Simulation summary

We ran r2SCAN meta-GGA on yttrium germanide (YGe) (P6<sub>3</sub>/mmc) (relaxed from the NiAs structure type) and found that its DOS within ~0.2 eV of E<sub>F</sub> is 0.801 states/eV per atom, its mean Fermi velocity ⟨v<sub>F</sub>⟩ is 4.389 10⁵ m/s and its relative energy vs. the Cmcm polymorph is 334.1 meV per atom.
We ran HSE06+D3(BJ) on tin sulfide (SnS<sub>2</sub>) (P4<sub>2</sub>/nmc) and found that its calculated energy band gap is 2.2 eV. Experimentally, SnS2 (P-3m1) has a band gap of 2.17 eV.
When InAl<sub>3</sub>BAs<sub>5</sub> (Cm) is calculated with HSE06 hybrid DFT, the volumetric mass density is 4.444 g/cm3, the average nearest-neighbor distance is 2.329 Å, the a-axis length is 13.01 Å, the lattice parameter b is 3.918 Å, the c is 9.694 Å and the interaxial angle β in the conventional cell is 118.5 deg.
When calcium magnesium cobalt silicide (CaMgCo<sub>2</sub>Si<sub>2</sub>) (P-3m1) is calculated with SCAN+rVV10, the net magnetization is 0.2 μB per atom.
We ran PBEsol+SOC on hcp Mn (at 10 GPa, starting from hcp) and found that its DOS within ~0.2 eV of E<sub>F</sub> is 1.268 states/eV per atom and its ΔH relative to P63/mmc is -15.34 meV per atom.
We ran TM on iridium selenide (Ir<sub>3</sub>Se<sub>4</sub>) (R-3m) and found that its calculated energy band gap is 0.0 eV.
We ran HSEsol on cesium rubidium cobalt oxide (Cs<sub>2</sub>RbCoO<sub>6</sub>) (Fm-3m) and found that its net magnetization is 0.6 μB per atom.
When AlSiO3 (P-31m) (+1% biaxial strain in the (0001) plane) is calculated with DFT-LDA, the calculated smallest valence-to-conduction band gap at the same k-point is 5.234 eV.
We ran r2SCAN meta-GGA on chromium tin oxide (CrSn<sub>2</sub>O<sub>6</sub>) (P4<sub>2</sub>/mnm) (ε = -2.4% along [110], all other strain components zero) and found that its strong-absorption onset (α = 10 μm⁻¹) is 1.607 eV, its reflectance (589 nm) is 14.89 %, its 589 nm refractive index is 2.084, its Im(ñ) at 589 nm is 0.533, its 193 nm refractive index is 1.935 and its Im(ñ) at 193 nm is 1.060.
When PdCu intermetallic (Pmmn) (cell parameters taken from PdAg) is calculated with DFT-LDA (remark: doubtful: the average over energy may be far from the value at the Fermi level itself, and can even change the other way), the DOS within ~0.2 eV of E<sub>F</sub> is 0.722 states/eV per atom.
When In<sub>4</sub>NP<sub>2</sub>As (Pm) ((100) biaxial strain, ε = -1%) is calculated with r2SCAN meta-GGA, the cell volume per atom is 23 Å³/atom.
When CaCu5-type LaNi<sub>5</sub> is calculated with DFT-LDA, the DOS within ~0.2 eV of E<sub>F</sub> is 1.206 states/eV per atom and the highest spin moment of any atom is 0.000 μ_B.
When V<sub>2</sub>FePt<sub>5</sub> intermetallic (P-4m2) is calculated with PBEsol+DMFT, the largest lasting magnetic moment of any d shell in the paramagnetic regime is 1.861 μ_B, the max. d-shell μ<sub>inst</sub> is 2.414 μ_B and the mass enhancement m*/m is 2.204.
We ran BEEF-vdW on titanium manganese cobalt antimonide (Ti<sub>2</sub>MnCoSb<sub>2</sub>) (R3m) and found that its DOS within ~0.2 eV of E<sub>F</sub> is 0.575 states/eV per atom, its DOS spin polarization near E<sub>F</sub> is -67.36 % and its highest spin moment of any atom is 2.035 μ_B.
We ran r2SCAN meta-GGA on K<sub>2</sub>LiAg<sub>3</sub>V<sub>2</sub>O<sub>8</sub> (P-4) ((001) biaxial strain, ε = -2%) and found that its cell volume per atom is 15 Å³/atom.
We ran r2SCAN meta-GGA on zinc copper aluminum sulfide (ZnCu<sub>2</sub>Al<sub>2</sub>S<sub>6</sub>) (P1) and found that its volumetric mass density is 3.362 g/cm3, its average nearest-neighbor distance is 2.242 Å, its a-axis length is 6.407 Å, its lattice parameter b is 6.410 Å, its c is 7.083 Å and its mean radius of the first coordination shell around the sulfur site is 2.275 Å.